Simulation summary

BiSbS3 in Cm / DFT-LDA (remark: doubtful: it includes the strain energy of another functional's geometry) / enthalpy of mixing ΔH$_{mix}$ from the C2/m end members Sb$_{2}$S$_{3}$ and Bi$_{2}$S$_{3}$: 3.536 meV per atom